First-principles data

Q: What does r2SCAN+U+rVV10 give for CrIn4Br7 [C2/m, #12]?
A: The free-carrier plasma frequency is 1.53 eV, the root mean square (RMS) electron velocity on the Fermi surface is 3.22 ×10⁵ m/s, the bulk resistivity × electron mean free path is 83.7 ×10⁻¹⁶ Ω m², the minimum plasma energy ħω_p is 0.50 eV, the maximum plasma frequency is 2.48 eV and the ρλ along the most favorable axis is 35.5 ×10⁻¹⁶ Ω m².

Task: estimate the DFT-r2SCAN result for VMn2Tl3Se6 [C2/m, #12].
Answer: free-carrier plasma frequency 1.94 eV, root mean square (RMS) electron velocity on the Fermi surface 3.07 ×10⁵ m/s, bulk resistivity × electron mean free path 44.5 ×10⁻¹⁶ Ω m², minimum plasma energy ħω_p 1.80 eV, maximum plasma frequency 2.13 eV and ρλ along the most favorable axis 38.3 ×10⁻¹⁶ Ω m²

Q: What does DFT-r2SCAN give for NaLi3Ru2O6 [C2/m]?
A: The free-carrier plasma frequency is 0.84 eV, the root mean square (RMS) electron velocity on the Fermi surface is 1.91 ×10⁵ m/s, the bulk resistivity × electron mean free path is 140 ×10⁻¹⁶ Ω m², the minimum plasma energy ħω_p is 0.02 eV, the maximum plasma frequency is 1.06 eV and the ρλ along the most favorable axis is 80.6 ×10⁻¹⁶ Ω m².

Q: What does DFT-r2SCAN give for PtSr3P4 [Immm, #71]?
A: The free-carrier plasma frequency is 1.63 eV, the root mean square (RMS) electron velocity on the Fermi surface is 3.77 ×10⁵ m/s, the bulk resistivity × electron mean free path is 76.4 ×10⁻¹⁶ Ω m², the minimum plasma energy ħω_p is 0.54 eV, the maximum plasma frequency is 2.37 eV and the ρλ along the most favorable axis is 39.3 ×10⁻¹⁶ Ω m².

Q: What does DFT-r2SCAN give for Al3Cu7 [C2/m, #12]?
A: The free-carrier plasma frequency is 7.94 eV, the root mean square (RMS) electron velocity on the Fermi surface is 10.8 ×10⁵ m/s, the bulk resistivity × electron mean free path is 8.69 ×10⁻¹⁶ Ω m², the minimum plasma energy ħω_p is 7.49 eV, the maximum plasma frequency is 8.19 eV and the ρλ along the most favorable axis is 8.14 ×10⁻¹⁶ Ω m².

Task: estimate the DFT-r2SCAN result for Pd3NiTi2HfAs4 [Pm, #6].
Answer: free-carrier plasma frequency 0.84 eV, root mean square (RMS) electron velocity on the Fermi surface 1.90 ×10⁵ m/s, bulk resistivity × electron mean free path 146 ×10⁻¹⁶ Ω m², minimum plasma energy ħω_p 0.55 eV, maximum plasma frequency 1.05 eV and ρλ along the most favorable axis 95.4 ×10⁻¹⁶ Ω m²

Q: What does DFT-r2SCAN give for La2RhAuC [P4/mmm]?
A: The free-carrier plasma frequency is 4.12 eV, the root mean square (RMS) electron velocity on the Fermi surface is 5.92 ×10⁵ m/s, the bulk resistivity × electron mean free path is 17.9 ×10⁻¹⁶ Ω m², the minimum plasma energy ħω_p is 4.05 eV, the maximum plasma frequency is 4.24 eV and the ρλ along the most favorable axis is 16.8 ×10⁻¹⁶ Ω m².

Task: estimate the DFT-r2SCAN result for Cu4BaAs2 [Cmmm, #65].
Answer: free-carrier plasma frequency 4.27 eV, root mean square (RMS) electron velocity on the Fermi surface 5.71 ×10⁵ m/s, bulk resistivity × electron mean free path 16.4 ×10⁻¹⁶ Ω m², minimum plasma energy ħω_p 2.75 eV, maximum plasma frequency 5.05 eV and ρλ along the most favorable axis 11.9 ×10⁻¹⁶ Ω m²

Task: estimate the DFT-r2SCAN result for NiY2As2 [P6_3/mmc, #194].
Answer: free-carrier plasma frequency 2.09 eV, root mean square (RMS) electron velocity on the Fermi surface 3.79 ×10⁵ m/s, bulk resistivity × electron mean free path 46.0 ×10⁻¹⁶ Ω m², minimum plasma energy ħω_p 1.58 eV, maximum plasma frequency 2.30 eV and ρλ along the most favorable axis 38.8 ×10⁻¹⁶ Ω m²

Q: What does DFT-r2SCAN give for Al2Au4Ag3 [C2/m, #12]?
A: The free-carrier plasma frequency is 6.31 eV, the root mean square (RMS) electron velocity on the Fermi surface is 10.7 ×10⁵ m/s, the bulk resistivity × electron mean free path is 13.7 ×10⁻¹⁶ Ω m², the minimum plasma energy ħω_p is 5.63 eV, the maximum plasma frequency is 6.77 eV and the ρλ along the most favorable axis is 11.8 ×10⁻¹⁶ Ω m².

Q: What does DFT-r2SCAN give for Bi2Pd9Zr [P4/mmm, #123]?
A: The free-carrier plasma frequency is 3.07 eV, the root mean square (RMS) electron velocity on the Fermi surface is 3.05 ×10⁵ m/s, the bulk resistivity × electron mean free path is 17.7 ×10⁻¹⁶ Ω m², the minimum plasma energy ħω_p is 2.41 eV, the maximum plasma frequency is 3.36 eV and the ρλ along the most favorable axis is 15.0 ×10⁻¹⁶ Ω m².

Task: estimate the DFT-r2SCAN result for MnCr3B4 [Pmm2, #25].
Answer: free-carrier plasma frequency 2.19 eV, root mean square (RMS) electron velocity on the Fermi surface 1.77 ×10⁵ m/s, bulk resistivity × electron mean free path 19.8 ×10⁻¹⁶ Ω m², minimum plasma energy ħω_p 1.61 eV, maximum plasma frequency 2.59 eV and ρλ along the most favorable axis 14.5 ×10⁻¹⁶ Ω m²

Q: What does DFT-r2SCAN give for Pd3Cu3Se8 [R-3m, #166]?
A: The free-carrier plasma frequency is 2.67 eV, the root mean square (RMS) electron velocity on the Fermi surface is 2.96 ×10⁵ m/s, the bulk resistivity × electron mean free path is 23.6 ×10⁻¹⁶ Ω m², the minimum plasma energy ħω_p is 2.63 eV, the maximum plasma frequency is 2.68 eV and the ρλ along the most favorable axis is 23.6 ×10⁻¹⁶ Ω m².

Q: What does DFT-r2SCAN give for PdCu2Au6 [C2/m]?
A: The free-carrier plasma frequency is 6.99 eV, the root mean square (RMS) electron velocity on the Fermi surface is 9.96 ×10⁵ m/s, the bulk resistivity × electron mean free path is 10.4 ×10⁻¹⁶ Ω m², the minimum plasma energy ħω_p is 6.55 eV, the maximum plasma frequency is 7.42 eV and the ρλ along the most favorable axis is 9.34 ×10⁻¹⁶ Ω m².

Q: What does DFT-r2SCAN give for AgNaCl3 [R-3c, #167]?
A: The free-carrier plasma frequency is 2.78 eV, the root mean square (RMS) electron velocity on the Fermi surface is 4.57 ×10⁵ m/s, the bulk resistivity × electron mean free path is 30.2 ×10⁻¹⁶ Ω m², the minimum plasma energy ħω_p is 2.70 eV, the maximum plasma frequency is 2.92 eV and the ρλ along the most favorable axis is 27.9 ×10⁻¹⁶ Ω m².

Q: What does DFT-r2SCAN give for PdLaCa [P2_1/c, #14]?
A: The free-carrier plasma frequency is 2.44 eV, the root mean square (RMS) electron velocity on the Fermi surface is 2.91 ×10⁵ m/s, the bulk resistivity × electron mean free path is 25.3 ×10⁻¹⁶ Ω m², the minimum plasma energy ħω_p is 2.25 eV, the maximum plasma frequency is 2.56 eV and the ρλ along the most favorable axis is 23.5 ×10⁻¹⁶ Ω m².

Task: estimate the r2SCAN+U result for Cu2AgGeF8 [P-1, #2].
Answer: free-carrier plasma frequency 0.41 eV, root mean square (RMS) electron velocity on the Fermi surface 0.48 ×10⁵ m/s, bulk resistivity × electron mean free path 150 ×10⁻¹⁶ Ω m², minimum plasma energy ħω_p 0.25 eV, maximum plasma frequency 0.49 eV and ρλ along the most favorable axis 106 ×10⁻¹⁶ Ω m²

Q: What does DFT-r2SCAN give for Ga3Cu5La2 [Ibam, #72]?
A: The free-carrier plasma frequency is 3.37 eV, the root mean square (RMS) electron velocity on the Fermi surface is 3.35 ×10⁵ m/s, the bulk resistivity × electron mean free path is 16.2 ×10⁻¹⁶ Ω m², the minimum plasma energy ħω_p is 3.20 eV, the maximum plasma frequency is 3.61 eV and the ρλ along the most favorable axis is 13.8 ×10⁻¹⁶ Ω m².

Task: estimate the DFT-r2SCAN result for Sr3ZnGa3 [C2/m].
Answer: free-carrier plasma frequency 2.61 eV, root mean square (RMS) electron velocity on the Fermi surface 3.30 ×10⁵ m/s, bulk resistivity × electron mean free path 25.7 ×10⁻¹⁶ Ω m², minimum plasma energy ħω_p 1.95 eV, maximum plasma frequency 3.40 eV and ρλ along the most favorable axis 15.8 ×10⁻¹⁶ Ω m²

Task: estimate the DFT-r2SCAN result for AlZn2Ag [Pmm2, #25].
Answer: free-carrier plasma frequency 7.16 eV, root mean square (RMS) electron velocity on the Fermi surface 11.0 ×10⁵ m/s, bulk resistivity × electron mean free path 11.1 ×10⁻¹⁶ Ω m², minimum plasma energy ħω_p 6.63 eV, maximum plasma frequency 7.89 eV and ρλ along the most favorable axis 9.56 ×10⁻¹⁶ Ω m²

Task: estimate the DFT-r2SCAN result for Ga8Co4Sr [I4/mmm, #139].
Answer: free-carrier plasma frequency 3.86 eV, root mean square (RMS) electron velocity on the Fermi surface 4.59 ×10⁵ m/s, bulk resistivity × electron mean free path 18.1 ×10⁻¹⁶ Ω m², minimum plasma energy ħω_p 3.65 eV, maximum plasma frequency 3.97 eV and ρλ along the most favorable axis 17.9 ×10⁻¹⁶ Ω m²

Q: What does DFT-r2SCAN give for NiFeP4 [P2/m, #10]?
A: The free-carrier plasma frequency is 3.01 eV, the root mean square (RMS) electron velocity on the Fermi surface is 5.70 ×10⁵ m/s, the bulk resistivity × electron mean free path is 31.8 ×10⁻¹⁶ Ω m², the minimum plasma energy ħω_p is 1.26 eV, the maximum plasma frequency is 4.51 eV and the ρλ along the most favorable axis is 14.5 ×10⁻¹⁶ Ω m².

Task: estimate the DFT-r2SCAN result for Sc2Si [Pnma].
Answer: free-carrier plasma frequency 1.78 eV, root mean square (RMS) electron velocity on the Fermi surface 2.35 ×10⁵ m/s, bulk resistivity × electron mean free path 39.8 ×10⁻¹⁶ Ω m², minimum plasma energy ħω_p 1.26 eV, maximum plasma frequency 2.24 eV and ρλ along the most favorable axis 27.8 ×10⁻¹⁶ Ω m²

Q: What does DFT-r2SCAN give for IrSrBN [P4/nmm, #129]?
A: The free-carrier plasma frequency is 5.10 eV, the root mean square (RMS) electron velocity on the Fermi surface is 6.12 ×10⁵ m/s, the bulk resistivity × electron mean free path is 13.7 ×10⁻¹⁶ Ω m², the minimum plasma energy ħω_p is 0.46 eV, the maximum plasma frequency is 6.24 eV and the ρλ along the most favorable axis is 9.16 ×10⁻¹⁶ Ω m².